H/Si0.5Ge0.5(100)-(2×1) with two H per dimer, one on each atom, F atom (in F3S; bonded to S; F-S 1.75 Å; one of 2 alike) of reacted SF4 (split into F3S (on Ge) and F (on Si)), adsorption density 0.82 nm⁻²
functional: PBEsol ΔSCF on r²SCAN+rVV10 geometries
remark: not checked against measurements; one random arrangement of the alloy; other products may be lower
core-level F 1s binding-energy shift (relative to F bonded to S in gaseous SF4, a mean over 4 such atoms): -5.07 eV

intermediate minimum along the reaction coordinate for Ti–O scission by HF in the water-solvated TiO2 model cluster Ti(OH)3-OTi(OH)3, 3 further explicit waters, etchant at 1 mol/L, a path on which the metal first binds the new group; at this point: with the bond whole and a new group other than water on the metal
functional: B3LYP-D4/C-PCM
Ti-O distance (bond to the leaving group): 1.868 Å
Ti-F distance (new bond): 1.866 Å
angle between the new bond and the bond to the leaving group: 163 degrees